Computed values

compound  symmetry  case  theory  site spin magnetisation (Voronoi-cell integration) [electrons]
diamond cubic silicon  Fd-3m  Zr interstitial defect, charge +2, spin 1, about C3v symmetry, nucleus: Si with 4 Si at 2.35 Å, 6.12 Å from the atom with the most spin, mean of 6 alike  DD-PBE0 on HSE06 geometries  0.008
4H-silicon carbide  -  defect pair of an O substitutional on C and the C vacancy, 4H polytype, charge -1, spin 1/2, on the hexagonal site of C and the quasi-cubic site of C, about Cs symmetry, nucleus: Si with 3 C at 1.89 to 1.94 Å and 1 Si at 2.30 Å, 2.3 Å from the atom with the most spin  PBEsol on HSE06 geometries  0.018